Computed values

[r2SCAN ΔSCF on r2SCAN+rVV10 geometries] (0001) face of ruthenium with 25% of its hcp hollows filled by oxygen in a 2×2 superstructure, surface Ru atom (bonded to H and 9 Ru; 1.2 Å below the adsorbate-free surface's top heavy atom) beside reacted HI (split into I (on Ru) and H (on Ru)), areal coverage of 0.99 per square nanometer (remark: its lab check passed, but had no case like this; other products may be lower): Ru 3d5/2 binding energy (referenced to the Fermi level, calibrated to one measured line) = 279.46 eV, ΔBE(Ru 3d5/2) vs. the substrate peak = -0.53 eV, ΔBE_initial(Ru 3d5/2) vs. substrate peak = -0.43 eV, final-state (screening) contribution to the Ru 3d5/2 binding energy shift from the substrate line = -0.10 eV
[PBEsol ΔSCF on r2SCAN+rVV10 geometries] bare RuAl(110) surface, surface Ru atom (bonded to H, 6 Al and 4 Ru, and to Si of the adsorbate; 0.2 Å above the adsorbate-free surface's top heavy atom) beside reacted SiH(NMe2)3 (split into C6H18N3Si (on Ru) and H (on Ru)), areal coverage of 1.00 per square nanometer (remark: its lab check passed, but had no case like this; its calibration, in a metal, may not carry over; other products may be lower): Ru 3d5/2 binding energy (referenced to the Fermi level, calibrated to one measured line) = 278.94 eV
[r2SCAN ΔSCF on r2SCAN+rVV10 geometries] gaseous bis(ethylcyclopentadienyl)ruthenium (Ru(EtCp)2), Ru atom (bonded to 10 C), in the isolated-molecule limit (remark: its lab check passed, but lacked some of these elements; its calibration, in a metal, may not carry over; less sure for a transition metal in a compound): Ru 3d5/2 CEBE (vs. vacuum, calibrated to one measured line) = 285.48 eV
[PBEsol ΔSCF on r2SCAN+rVV10 geometries] amorphous SiO2 with 4.1 Si-CH3 per nm², Ru atom (in O4Ru; bonded to 4 O) of reacted RuO4 (turned into CH3O4Ru (with CH3 from the slab, on Si)), coverage 0.69 per nm² (remark: its lab check passed, but had no case like this; one small patch, and a learned potential made the glass; its calibration, in a metal, may not carry over; other products may be lower; less sure, as electrons probably drifted into a level that the hole pulls down; functionals disagree widely; less sure for a transition metal in a compound): BE(Ru 3d5/2) relative to E_vac of the surface prior to adsorption (single-line experimental calibration) = 290.58 eV
[PBEsol ΔSCF on r2SCAN+rVV10 geometries] gaseous (benzene)(1,3-cyclohexadiene)ruthenium (Ru(C6H6)(chd)), Ru atom (bonded to 10 C), in the isolated-molecule limit (remark: its lab check passed, but lacked some of these elements; its calibration, in a metal, may not carry over; less sure for a transition metal in a compound): Ru 3d5/2 CEBE (vs. vacuum, calibrated to one measured line) = 285.33 eV